Simulation summary

HSE06 hybrid DFT run on Co_i (intralayer) in free-standing monolayer 2H-WSe2 (remark: the same atoms are lower as another defect; such sites, shapes and spins missed their lab check) finished: d(Co–W) to the nearest neighbour at q = +1 = 2.26 Å, Bader net charge on cobalt in charge state +1 = 0.10 e, net magnetic moment from spin at q = 0 = 1 μ_B, d(Co–Se) to the nearest neighbour at q = 0 = 2.24 Å, Bader net charge on cobalt in charge state 0 = -0.04 e, net magnetic moment from spin at q = -1 = 0.0 μ_B